Simulation summary

With GGA-PBEsol, we obtain for rhombohedral LiLaAl$_4$Ge$_2$ in R-3m a crystal density of 4.12 g/cc and a DOS at the Fermi level of 0.24 per eV per atom.